Q: What does r2SCAN+rVV10 give for K2HfTe2Cl (P63/mmc)?
A: The luminous transmittance in daylight (200 nm film) is 2 %, the localized surface plasmon resonance quality factor −ε_1/ε_2 at 555 nm is 0.00, the optical reflectivity at a wavelength of 555 nm is 24 % and the polarization-dependent reflectance difference (555 nm) is 1 points.

Task: estimate the r2SCAN+rVV10 result for SnIn22ZnO32 (#160).
Answer: luminous transmittance in daylight (200 nm film) 4 %, localized surface plasmon resonance quality factor −ε_1/ε_2 at 555 nm 0.00, optical reflectivity at a wavelength of 555 nm 11 % and polarization-dependent reflectance difference (555 nm) 9 points